DFT-r2SCAN predicts that Sc4GeSiC in Cmcm, orthorhombic has a C44 of 50.9 GPa, a C55 of 103 GPa and a C66 of 50.9 GPa.
DFT-HSE06 predicts that C15H16N2O5 in P21 has a calculated VBM–CBM gap of 3.64 eV.